Be2Al3As3Te2 in Imm2, (010) surface by r²SCAN -> r2SCAN molecular adsorption energy of NH₃ -1.47 eV
monoclinic AuSc₃₁Se₃₂S₁₆ in C2/m by r2SCANh -> total magnetic moment per atom 0.00 μB/atom